{"compound": "tetragonal Sr4Cl3FAt4", "space_group": "I-42m", "method": "rVV10", "remark": "without LO-TO splitting", "highest phonon wavenumber at q = 0 (without LO–TO splitting) [1/cm]": 230}